Calculated properties

monoclinic ZrO2 (P21/c, no. 14), pair made of Ge incorporated on the Zr sublattice and Ga incorporated on the Zr sublattice (Ge_Zr–Ga_Zr), charge 0, spin 1/2, about C1 symmetry, nucleus: O with 1 Ga at 1.91 Å and 2 Zr at 2.21 to 2.25 Å, 2.26 Å from the atom with the most spin; HSE06 (remark: a lower, rearranged state exists); ¹⁷O principal hyperfine coupling constant (smallest in magnitude): -5.79 MHz; intermediate-magnitude principal value of the ¹⁷O hyperfine tensor: -6.34 MHz; ¹⁷O principal hyperfine coupling constant (largest in magnitude): -188 MHz; core spin-polarisation contribution to A_iso(¹⁷O): 52.0 MHz
α-Al2O3, pair made of N incorporated on the O sublattice and Ge incorporated on the Al sublattice (N_O–Ge_Al), charge +1, spin 1/2, about C1 symmetry, nucleus: O with 4 Al at 1.86 to 2.05 Å, 2.7 Å from the atom with the most spin, mean of 2 alike; HSE06; ¹⁷O principal hyperfine coupling constant (smallest in magnitude): -5.38 MHz; intermediate-magnitude principal value of the ¹⁷O hyperfine tensor: -5.40 MHz; ¹⁷O principal hyperfine coupling constant (largest in magnitude): -27.9 MHz; core spin-polarisation contribution to A_iso(¹⁷O): 5.89 MHz
HfO2 (Pca21), Al on Hf's site next to Ti on Hf's site, charge 0, spin 1/2, about C1 symmetry, nucleus: O with 1 Al at 1.88 Å, 1 Hf at 2.23 Å and 1 Ti at 2.70 Å, with the most spin; HSE06 (remark: a lower, rearranged state exists; the electron may be partly the host's own); ¹⁷O principal hyperfine coupling constant (smallest in magnitude): 64.2 MHz; intermediate-magnitude principal value of the ¹⁷O hyperfine tensor: 65.0 MHz; ¹⁷O principal hyperfine coupling constant (largest in magnitude): -276 MHz; core spin-polarisation contribution to A_iso(¹⁷O): 97.6 MHz